First-principles data

Crystal & Symmetry & System & Theory & Remark & Result \\
\hline
Si2GeO6 & C222 & -1% biaxial strain in the (010) plane & LDA & - & E(ε) − E(0) 1.609 meV atom⁻¹; average in-plane stress (tensile positive) -1.675 GPa \\
La2Co3 & Cmce & - & PBE & - & net magnetic moment μ 0.40 Bohr magnetons per atom \\
Eu3Rh9Pb3Ge2 & P-62m & - & PBE+U & - & ΔHf -0.36 eV atom⁻¹ \\
GeSi3O8 & C2/m & +2% biaxial strain in the (100) plane, other dimensions held & PBEsol & - & hole effective mass mh* harmonically averaged over directions 1.270 m₀; E(ε) − E(0) 13.41 meV atom⁻¹; average in-plane stress (tensile positive) 13.16 GPa \\
SnWO5 & I4mm & at 3 GPa & PBE & - & lattice constant a 5.325 angstrom; unit-cell edge length c 9.177 angstrom; crystallographic density Dx 4.882 g/cm^3; average distance from each atom to its closest neighbor 1.861 angstrom; distance from tungsten to the closest atom in its first coordination shell 1.793 angstrom; longest W bond length in the first coordination shell 1.864 angstrom \\
BeZnO2 & P3m1 & - & PBEsol & doubtful: it includes the strain energy of another functional's geometry & ΔHf -1.97 eV atom⁻¹ \\
CdZnSe2 & R3m & - & PBE & - & ΔE relative to P-4m2 11.22 meV atom⁻¹ \\
Cu2Mn2AsBi & P4mm & - & SevenNet-l3i5 (machine-learned potential) & - & C44 17.98 GPa \\